Simulation summary

Al2As2Ga5N5 (space group Cm); r2SCAN; density 5.350 g/cm³; mean distance to the nearest neighbour 2.004 Å; lattice constant a 24.40 Å; lattice constant b 3.392 Å; lattice constant c 4.755 Å; β of the conventional cell 100.9 °
C3Cu2S3 (space group P-1); PBEsol; lattice constant a 3.801 Å; lattice constant b 8.243 Å; lattice constant c 8.289 Å
Ge5TeY8 (space group I-4), neutral interstitial Te (Te_i), supercell size: 28 atoms; r²SCAN+SOC; density of states within about 0.4 eV of the Fermi level 0.592 states/eV per atom
Ba2NiCu (space group R3m); MS-PBEl; density of states within about 0.4 eV of the Fermi level 0.831 states/eV per atom
ordered Rb2Se0.5Te0.5 (11-20) surface (space group R-3m), 11.6 Å thin film; r2SCAN; ionization potential 3.54 eV
C3Sc4 (space group I-43d); HSEsol; theoretical widest gap near the Fermi level 1.000 eV; theoretical gap between filled and empty levels 1.000 eV
Ga3Sr2 (space group Cmcm); BLYP; density of states within about 0.4 eV of the Fermi level 0.575 states/eV per atom
MnZnFe4O8 (space group F-43m), neutral O vacancy (next to 3 Fe and 1 Mn), 28-atom cell; HSE06; net spin moment of the cell 18 μB; largest spin moment on one atom 4.240 μB
PdRuV6 (space group Pm-3), neutral Pd-on-Ru antisite defect (Pd_Ru), supercell size: 32 atoms; HSE06; density of states within about 0.4 eV of the Fermi level 0.671 states/eV per atom
AgAu3Sn3 (space group R-3); PBEsol; density of states within about 0.4 eV of the Fermi level 0.347 states/eV per atom; shear modulus (Hill average) 10.74 GPa; Young's modulus (Hill average) 30.57 GPa; elastic constant C11 100.4 GPa; elastic constant C12 71.62 GPa; elastic constant C13 39.09 GPa
InSnTe (space group R-3m); PET-OMAD-S+D3(BJ) (machine-learned potential); elastic constant C44 12.62 GPa; Poisson's ratio (Hill average) 0.311
BaScSi (space group P4/nmm), (100) surface, 4.8 Å film; HSEsol; density of states within about 0.2 eV of the Fermi level 0.922 states/eV per atom
GeSbTe3, Pb dopant on a Sb site (Pb_Sb) in a sheet, site fraction 1/8; HSE06; work function 5.14 eV
Al3P2Sb (010) surface (space group Imm2), 12.1 Å thin film; mTASK; electron affinity 3.69 eV
MgRuSi4 (space group Fmmm), neutral Mg-site vacancy (V_Mg), pure-element reservoirs, 24-atom supercell; r2SCAN; formation energy 1.26 eV
Ag3CaIn (100) surface (space group I4mm), 6.2 Å thin film; N12 (remark: doubtful: it includes the strain energy of another functional's geometry); surface energy 0.78 J/m²
Mn2S6Ti (space group C2/m), ultrathin sheet, 1-layer-thick film; r2SCAN; ionization potential 5.92 eV
Ag2GeHgS2Se2 (space group Fmm2); PBEsol; shear modulus (Hill average) 15.80 GPa; Young's modulus (Hill average) 43.58 GPa; Poisson's ratio (Hill average) 0.379; longitudinal speed of sound in a polycrystal 3.636 km/s; transverse speed of sound in a polycrystal 1.606 km/s; elastic Debye temperature 186.9 K
MoNbS8Sn2 (space group Pmm2), neutral S-site vacancy (V_S) (next to 1 Nb and 2 Sn), supercell size: 24 atoms; HISS; density of states within about 0.4 eV of the Fermi level 0.142 states/eV per atom
Cd8S3Se3Te2 (space group Pm); LDA; theoretical gap between filled and empty levels 0.173 eV
AsCa2Rh3 (space group R-3m), neutral H interstitial defect (H_i), supercell size: 24 atoms; rev-vdW-DF2; density of states within about 0.4 eV of the Fermi level 0.521 states/eV per atom
In2S2Se, ultrathin sheet; LDA; electron affinity 6.10 eV
Cd5HgO6 (space group C2/m), (010) surface, 5.0 Å film; r2SCAN; work function 4.59 eV
PtSSe, Te dopant on a Se site (Te_Se) (site 2 of 3) in a sheet, site fraction 1/9; r2SCAN; substitution energy 0.23 eV